[r²SCAN on r²SCAN+rVV10 geometries] hydroxylated monoclinic HfO2(001), with 7.6 bridging OH per nm², Cl atom (in AlCl2; bonded to Al, and to Hf of the surface; accepting an H bond from O) of the adsorbed product of the step O-H* + AlCl3 → O-AlCl2* + HCl, coverage 0.95 per nm² (remark: the product may have lower forms): Bader atomic charge q(Cl) in the electronic ground state = -0.77 e, Bader charge of Cl with the core hole (hole charge included) = -0.01 e, ΔN_Bader of the adsorbate (core-hole state minus ground state, overestimates charge transfer) = 0.20
[r²SCAN on r²SCAN+rVV10 geometries] Si(111) with OH chemisorbed on all top-layer Si atoms, one per atom, Cl atom (in Cl3Zr; bonded to Zr; one of 3 alike) of reacted ZrCl4 (split into Cl3Zr (on O) and Cl (with no bond to the surface)), adsorbed at a surface density of 0.87 × 10¹⁴ per cm² (remark: an idealized termination; other products may be lower): Bader atomic charge q(Cl) in the electronic ground state = -0.57 e, Bader charge of Cl with the core hole (hole charge included) = 0.10 e, ΔN_Bader of the adsorbate (core-hole state minus ground state, overestimates charge transfer) = 0.19